formula; space group; system; functional; remark; result; experimental value
tungsten nitride WN; P6_3mc; (10-10) surface plane, 5.0 Å film; GGA-PBEsol; -; work function 5.0 eV; WN (phase not stated): work function 5 eV (capacitor top electrode material)
intermetallic AuZr2(001) surface; I4/mmm; 5.7 Å film; GGA-PBE; -; DOS near E_F (about ±0.2 eV) 1.683 states/eV per atom; -
MgNiTe4; P21/c; (001) surface, 6.7 Å film; GGA-PBEsol; -; "mean nearest-neighbour (NN) spacing 2.588 Å; z_max − z_min of the slab's atomic positions 5.193 Å; shortest nearest-neighbor distance 2.504 Å"; -
indium phosphide InP; -; neutral P vacancy (V_P), 32-atom cell, P-rich; r2SCAN+D4; doubtful: it includes the strain energy of another functional's geometry; formation enthalpy 3.3 eV; -